Computed values

* MnFeTe2(11-20) (P-3m1), 8.3 Å film: GGA-PBE vacuum work function 4.66 eV
* TaN (tantalum mononitride) (P-62m), (10-10) facet, 7.5 Å film: GGA-PBE vacuum work function 3.87 eV; vs measured: TaN (phase not stated): work function = 4.3 eV (film, approximate, gate metal)